Computed values

Task: estimate the PBE result for the MnP-type palladium monosilicide(001) surface (space group Pnma) (film thickness 9.1 Å).
Answer: work function Φ 4.59 eV

Task: estimate the optB86b-vdW result for a (100) film of TiSi (about 7 Å thick, with Zr for the outermost Ti).
Answer: work function Φ 3.73 eV